| compound | space group | system | method | atomic volume [Å^3/atom] |
|---|---|---|---|---|
| InGaNAs | P3m1 | +2.4% uniaxial strain along [0001] | PBEsol | 19.1 |
| Mn2NiCo | Pmm2 | - | MEAM (force field) | 11.6 |
| CaPd₂Cd | No. 225 | - | PET-OMat-S (machine-learned potential) | 19.5 |
| InAl2As3 | P3m1 | - | MACE-MPA-0 (machine-learned potential) | 25.2 |
| KBiHf₂O₆ | No. 25 | - | RPBE | 14.8 |
| Pb₃Hf₂SnO₉ | No. 8 | - | r2SCAN | 14.1 |
| Mg3NiO4 | Pm-3m | - | PBEsol | 9.1 |
| Ca₄V₂O₇ | No. 64 | - | PBE+U | 13.1 |